DFT results

With DD-PBE0 on HSE06 geometries, we obtain for an Y substitutional (Y_{Si}) in Si (charge 0, spin 1/2, about C1 symmetry, nucleus: Si with 4 Si at 2.35 to 2.36 Å, 5.33 Å from the atom with the most spin) (remark: sensitive to the k-mesh; the isotropic part lacks core polarization) an isotropic hyperfine constant a(²⁹Si) of -25.1 MHz and an axial component b of the ²⁹Si hyperfine tensor (A∥ = a + 2b) of -2.89 MHz.
Calculations on the F interstitial adjacent to the C self-interstitial (Fᵢ–Cᵢ) in 4H-SiC (4H polytype, charge -2, spin 1/2, about Cs symmetry, nucleus: Si with 4 C at 1.84 to 1.89 Å, 4.39 Å from the atom with the most spin, mean of 2 alike) with PBEsol on HSE06 geometries (remark: the isotropic part lacks core polarization) yield an isotropic hyperfine constant a(²⁹Si) of -25.3 MHz and an axial component b of the ²⁹Si hyperfine tensor (A∥ = a + 2b) of -2.18 MHz.